First-principles data

Q: What does r2SCAN give for ZnAl5 (P63/mmc)?
A: The quasi-static Q_LSPR (−ε1/ε2) at 633 nm is 2.52, the spectral reflectance at 633 nm is 91 %, the polarization-dependent reflectance difference (633 nm) is 2 points, the mean imaginary relative permittivity ε″ due to interband transitions in the 800–2500 nm range is 145.7, the average 700–1350 nm optical absorption per particle volume for a small spherical nanoparticle in water is 0.6 μm² per μm³ and the average 400–700 nm optical absorption per particle volume for a small spherical nanoparticle in water is 2.6 μm² per μm³.